Q: What does r²SCAN+rVV10 give for Mg_6 supported on Si(100)(2×1)-H, two H per dimer (one on each dimer atom) (prior to any reaction with the substrate) (remark: this method missed its lab check; a lower flat form between the capping groups may have been missed; a larger cell may hold a lower, longer shape; rests on an intact structure that is metastable against reacting with the surface)?
A: The relative energy of the upright or heaped isomer with respect to the flat-lying isomer is -0.66 eV.

Task: estimate the RPBE result for In_6 on clean distorted-cubic TaN(100) (prior to any reaction with the substrate) (remark: the same calculation in r2SCAN+rVV10 missed its lab check; a soft, vacancy-free slab, unlike the real crystal).
Answer: relative energy of the upright or heaped isomer with respect to the flat-lying isomer 0.41 eV